{"formula": "Ag5Br5F2", "sg": "C2/m", "xc": "r2SCAN meta-GGA", "V/N [Å³/atom]": 23}